First-principles data

Compound & Case & Theory & Remark & Surface density of contacts between the film's Zr and the electrode's Ti [per nm²] & Minimum distance between Zr in the film and Ti in the electrode [Å] & Average Zr(film)–Ti(electrode) bond length [Å] \\
\hline
MFM capacitor of tetragonal (P4mm) PbZr$_{0.5}$Ti$_{0.5}$O$_{3}$ (001) with its TiC(001) top and bottom electrodes shorted & 16 cation planes thick, ending in (Zr,Ti)O2 below and PbO above, ordered alloy, rock-salt TiC strained to fit the film, abrupt single-domain model, polarized toward the top interface, at the interface that the polarization points away from & r²SCAN+rVV10 & not checked against measurements; the electrode is strained by up to 7.7% & 12.6 & 3.10 & 3.11 \\